orthorhombic Y3Si(010) surface (space group Pnma, orthorhombic), slab thickness = 13.6 Å | DFT-r2SCAN | E_vac − E_F 2.99 eV
trigonal Y3RuAl3Sn2 (space group P31m, trigonal), neutral antisite Ru on the Al sublattice, 27-atom host supercell, chemical potentials taken from the elemental phases | DFT-r2SCAN | E_form 1.41 eV
Ca2Ag4ZnAl3 (space group P-4m2), neutral Ag vacancy (site 3 of 3), 30-atom cell | DFT-PBEsol | density of states within about 0.4 eV of the Fermi energy 0.482 states/eV per atom
trigonal GdIrIn (space group P31m, trigonal), Ir-site Pt (next to 6 Gd and 3 In), 1/9 substitution | DFT-r2SCAN | density of states within about 0.4 eV of the Fermi energy 0.626 states/eV per atom | spin polarisation of the electronic states near the Fermi level 8.52 % | cell spin magnetic moment 65.09 Bohr magnetons | maximum local spin moment 7.135 Bohr magnetons
rhombohedral NbCo3NiAg (space group R3m, rhombohedral) | DFT (LDA) | incompressibility 238 GPa
trigonal CdGeTeO6(11-20) surface (space group P312, trigonal), slab thickness = 10.1 Å | HISS (remark: doubtful: it includes the strain energy of another functional's geometry) | surface energy 1.53 J/m²
hexagonal La2Ni3Ge(11-20) surface (space group P-6m2, hexagonal), slab thickness = 8.2 Å | PET-OMat-S (machine-learned potential) | surface energy 1.20 J/m²
ZrIrRhIn (space group I-4m2), neutral Rh vacancy, 32-atom cell, from the pure elements | DFT-r2SCAN | E_form 1.65 eV
cubic Hf2Co6B(111) surface (space group Fm-3m, cubic), slab thickness = 17.2 Å | DFT-PBEsol | magnetic moment 0.30 μB/atom
monoclinic RuSe2 (space group C2/m, monoclinic), atomically thin sheet, 3-layer slab | rMS-RPBEl | computed energy band gap 0.69 eV; vs measured: bulk RuSe2 (Pa-3): band gap = 0.9 eV
tetragonal ordered ZnSe0.2Te0.8(100) surface (space group I-4m2, tetragonal), slab thickness = 6.4 Å | vdW-DF2 (remark: doubtful: it includes the strain energy of another functional's geometry) | surface energy 0.30 J/m²
hexagonal Nb2Mn3Al (space group P63/mmc, hexagonal) | DFT-PBEsol | computed energy band gap 0.00 eV
tetragonal Ag2TlInS4 (space group I-4, tetragonal) | DFT (LDA) | volume per atom 23.5 Å3/atom
GeSiO4 (space group P21/c), (001) surface, 7.0 Å film | HSE06@PBE | conduction band minimum below the vacuum level 3.56 eV
tetragonal Mg6GaSn (space group P4/mmm, tetragonal), neutral Mg vacancy (next to 4 Ga and 8 Mg), 32 atoms/cell | vdW-DF3-opt1 | density of states within about 0.4 eV of the Fermi energy 0.390 states/eV per atom
LaTeO (space group Cmce) | SevenNet-0 (machine-learned potential) | volume per atom 24.0 Å3/atom